DFT results

At the ωB97M-V//r2SCAN+rVV10 with a CCSD(T) cluster correction level, the reaction O-H* + SiMe3(OMe) + H2O → O-SiMe3* + MeOH + H2O (first ligand exchange) on α-cristobalite SiO2(101) with 4.9 single silanols per nm² (1.63 nm² cell) (remark: not checked against measurements) shows a co-adsorption energy of the two molecules in the initial state, with negative values meaning binding of -1.50 eV, a reaction energy from separated reactants to separated products of -0.43 eV, a reaction energy from separated reactants to adsorbed products, before desorption of -1.48 eV and an energy change on desorption of both gaseous reaction products of 1.05 eV.